Computed values

Calculations on MgCdZn2O4 (space group Amm2) with PBEsol+U yield an atomic volume of 14 Å³/atom.